Computed values

Sc3InO [Pm-3m] by PET-OMat-S (machine-learned potential) => arithmetic mean of the Voigt and Reuss shear moduli 58.22 GPa, Young's modulus E in the Hill approximation 145.2 GPa, elastic constant C11 166.1 GPa, elastic constant C12 60.20 GPa, elastic constant C44 62.01 GPa, VRH Poisson's ratio 0.247
SrZn2AlSi [I4mm, #107] by HSE12s => N(E) within ~0.2 eV of E_F 0.196 states/eV per atom
BaCaZn [P4/nmm, #129] by vdW-DF3-opt2 => formation energy per atom -0.19 eV/atom
BaAu2Sn2 [P21/m, #11] by PET-OMat-S (machine-learned potential) => formation energy per atom -0.62 eV/atom
ScTiAuGa [P4mm, #99] by DFT-HSE06 => Debye temperature from elastic constants 306.4 K
Mg5ZnO6 [P-6m2, #187] by PBEsol+D3(BJ) => computed lowest direct band-gap energy E_dir 2.875 eV
Zn2AlBiO6 [R3] by DFT-PBEsol => atomic volume 10.8 Å^3/atom
NaScTiPbO6 [R3, #146] by DFT-PBEsol (remark: doubtful) => m_e* 1.03 m_0
MnFe2Ni [I4/mmm, #139], -1% biaxial strain in the (001) plane by HSE12s (remark: doubtful: it relaxed to a cell whose proportions differ from the given one's by over 8%) => N(E) within ~0.2 eV of E_F 0.466 states/eV per atom, spin polarization P close to the Fermi level -48.50 %, maximum spin magnetic moment on a single atom 4.212 μ_B, E_strained − E_unstrained -125.1 meV per atom, average in-plane stress (σ_xx + σ_yy)/2 (tensile > 0) 1.857 GPa
TlSiS3 [P-31m, #162], +1% biaxial strain in the (0001) plane by PET-OMAD-S+D3(BJ) (machine-learned potential) => min. optical phonon freq. at Γ (imag. as negative) 26.00 cm⁻¹
PbCl2 [P21/m, #11], +1% biaxial strain in the (100) plane by SevenNet-l3i5 (machine-learned potential) => min. optical phonon freq. at Γ (imag. as negative) 32.97 cm⁻¹
Ag4Zn2Ge [Cmmm] by PET-OMat-S (machine-learned potential) => arithmetic mean of the Voigt and Reuss shear moduli 19.69 GPa, Young's modulus E in the Hill approximation 54.44 GPa, VRH Poisson's ratio 0.383, isotropic aggregate V_P 3.510 km s⁻¹, v_t (polycrystal) 1.531 km s⁻¹, Debye temperature from elastic constants 196.7 K
Li2HgSiSe3Te [Cm, #8] by PET-OMat-S (machine-learned potential) => Debye temperature from elastic constants 192.2 K
Ca2CoPt3 [R-3m, #166] by DFT-r2SCAN (remark: not the ground state; without LO-TO splitting) => highest phonon wavenumber at q = 0 (without LO–TO splitting) 248 cm⁻¹
Hf3MoN4 [Pmm2, #25] by DFT-PBEsol => atomic volume 11.0 Å^3/atom
ordered In0.8Ga0.2P [R3m, #160], on the lattice of In4GaAs5 by GW (G0W0@r²SCAN) => computed lowest direct band-gap energy E_dir 0.700 eV; vs observed: unstrained In0.8Ga0.2P (alloy, F-43m): band gap 1.54 eV (single crystal, 300 K, direct, absorption)